{"compound": "As2Se2S", "space_group": "R-3m", "method": "r2SCAN+rVV10", "monolayer thickness t (top to bottom atomic plane) [Å]": 6.24, "strain ε of the layer when freed from the bulk [%]": -0.2, "basal spacing of the crystal [Å]": 9.25, "minimum interlayer atom–atom distance [Å]": 3.71}
{"compound": "HfNiBi", "space_group": "Pmma, no. 51", "method": "r2SCAN+rVV10", "monolayer thickness t (top to bottom atomic plane) [Å]": 6.79, "basal spacing of the crystal [Å]": 10.08, "minimum interlayer atom–atom distance [Å]": 3.83}
{"compound": "C12H8CdN10S2", "space_group": "Aea2, no. 41", "method": "r2SCAN+rVV10", "monolayer thickness t (top to bottom atomic plane) [Å]": 10.82, "basal spacing of the crystal [Å]": 9.38, "minimum interlayer atom–atom distance [Å]": 2.56}
{"compound": "Ba2Rh2SnSi", "space_group": "P4mm, no. 99", "method": "r2SCAN+rVV10", "monolayer thickness t (top to bottom atomic plane) [Å]": 5.76, "strain ε of the layer when freed from the bulk [%]": 0.0, "basal spacing of the crystal [Å]": 9.83, "minimum interlayer atom–atom distance [Å]": 4.95}
{"compound": "SnVTe4", "space_group": "C2/m, no. 12", "method": "r2SCAN+rVV10", "monolayer thickness t (top to bottom atomic plane) [Å]": 3.55, "basal spacing of the crystal [Å]": 6.43, "minimum interlayer atom–atom distance [Å]": 3.81}
{"compound": "SrNiC", "space_group": "P4/nmm, no. 129", "method": "r2SCAN+rVV10", "monolayer thickness t (top to bottom atomic plane) [Å]": 4.98, "strain ε of the layer when freed from the bulk [%]": -0.4, "basal spacing of the crystal [Å]": 8.77, "minimum interlayer atom–atom distance [Å]": 4.47}
{"compound": "Au2SeS", "space_group": "Cm, no. 8", "method": "r2SCAN+rVV10", "monolayer thickness t (top to bottom atomic plane) [Å]": 2.60, "basal spacing of the crystal [Å]": 4.00, "minimum interlayer atom–atom distance [Å]": 3.42}
{"compound": "NbS2Br2", "space_group": "P-1, no. 2", "method": "r2SCAN+rVV10", "monolayer thickness t (top to bottom atomic plane) [Å]": 4.06, "strain ε of the layer when freed from the bulk [%]": 0.0, "basal spacing of the crystal [Å]": 6.52, "minimum interlayer atom–atom distance [Å]": 3.60}
{"compound": "AlSiS", "space_group": "R-3m", "method": "r2SCAN+rVV10", "monolayer thickness t (top to bottom atomic plane) [Å]": 7.64, "strain ε of the layer when freed from the bulk [%]": 0.0, "basal spacing of the crystal [Å]": 10.85, "minimum interlayer atom–atom distance [Å]": 3.86}
{"compound": "VTeS", "space_group": "C2/m, no. 12", "method": "r2SCAN+rVV10", "monolayer thickness t (top to bottom atomic plane) [Å]": 3.27, "basal spacing of the crystal [Å]": 6.16, "minimum interlayer atom–atom distance [Å]": 3.69}
{"compound": "RhHfTe4", "space_group": "P2/m, no. 10", "method": "r2SCAN+rVV10", "monolayer thickness t (top to bottom atomic plane) [Å]": 3.59, "basal spacing of the crystal [Å]": 6.85, "minimum interlayer atom–atom distance [Å]": 4.04}
{"compound": "Ga2AlTe3", "space_group": "C2/m, no. 12", "method": "r2SCAN+rVV10", "monolayer thickness t (top to bottom atomic plane) [Å]": 5.48, "basal spacing of the crystal [Å]": 7.70, "minimum interlayer atom–atom distance [Å]": 4.05}
{"compound": "AgNbS3", "space_group": "P-1, no. 2", "method": "r2SCAN+rVV10", "monolayer thickness t (top to bottom atomic plane) [Å]": 5.83, "basal spacing of the crystal [Å]": 8.33, "minimum interlayer atom–atom distance [Å]": 3.49}
{"compound": "BaCa3Br8", "space_group": "R-3m", "method": "r2SCAN+rVV10", "monolayer thickness t (top to bottom atomic plane) [Å]": 3.16, "strain ε of the layer when freed from the bulk [%]": -1.2, "basal spacing of the crystal [Å]": 6.02, "minimum interlayer atom–atom distance [Å]": 3.81}
{"compound": "SnTe2Se", "space_group": "Cmcm, no. 63", "method": "r2SCAN+rVV10", "monolayer thickness t (top to bottom atomic plane) [Å]": 11.12, "basal spacing of the crystal [Å]": 14.06, "minimum interlayer atom–atom distance [Å]": 3.78}
{"compound": "NiPSe3", "space_group": "C2/m, no. 12", "method": "r2SCAN+rVV10", "monolayer thickness t (top to bottom atomic plane) [Å]": 3.18, "strain ε of the layer when freed from the bulk [%]": 0.0, "basal spacing of the crystal [Å]": 6.59, "minimum interlayer atom–atom distance [Å]": 3.91}
{"compound": "BaSr2Ir", "space_group": "Cm", "method": "r2SCAN+rVV10", "monolayer thickness t (top to bottom atomic plane) [Å]": 3.23, "basal spacing of the crystal [Å]": 7.18, "minimum interlayer atom–atom distance [Å]": 4.48}
{"compound": "ZrGeTe3Se", "space_group": "Cmc21, no. 36", "method": "r2SCAN+rVV10", "monolayer thickness t (top to bottom atomic plane) [Å]": 6.87, "strain ε of the layer when freed from the bulk [%]": 0.0, "basal spacing of the crystal [Å]": 8.00, "minimum interlayer atom–atom distance [Å]": 3.81}
{"compound": "SbBO3", "space_group": "Cc", "method": "r2SCAN+rVV10", "monolayer thickness t (top to bottom atomic plane) [Å]": 1.04, "basal spacing of the crystal [Å]": 3.18, "minimum interlayer atom–atom distance [Å]": 2.94}
{"compound": "NiS2O6", "space_group": "R3, no. 146", "method": "r2SCAN+U+rVV10", "monolayer thickness t (top to bottom atomic plane) [Å]": 2.73, "strain ε of the layer when freed from the bulk [%]": 0.4, "basal spacing of the crystal [Å]": 5.44, "minimum interlayer atom–atom distance [Å]": 3.08}
{"compound": "BiSbOSe2", "space_group": "P4/nmm, no. 129", "method": "r2SCAN+rVV10", "monolayer thickness t (top to bottom atomic plane) [Å]": 11.27, "strain ε of the layer when freed from the bulk [%]": -0.2, "basal spacing of the crystal [Å]": 14.32, "minimum interlayer atom–atom distance [Å]": 3.48}
{"compound": "ScSBr", "space_group": "Pmmn, no. 59", "method": "r2SCAN+rVV10", "monolayer thickness t (top to bottom atomic plane) [Å]": 5.83, "basal spacing of the crystal [Å]": 7.94, "minimum interlayer atom–atom distance [Å]": 3.83}
{"compound": "Na2OsCl6", "space_group": "R-3, no. 148", "method": "r2SCAN+rVV10", "monolayer thickness t (top to bottom atomic plane) [Å]": 2.75, "basal spacing of the crystal [Å]": 5.50, "minimum interlayer atom–atom distance [Å]": 3.53}
{"compound": "MnTa2Se6", "space_group": "C2/m, no. 12", "method": "r2SCAN+rVV10", "monolayer thickness t (top to bottom atomic plane) [Å]": 3.41, "strain ε of the layer when freed from the bulk [%]": 0.0, "basal spacing of the crystal [Å]": 6.09, "minimum interlayer atom–atom distance [Å]": 3.48}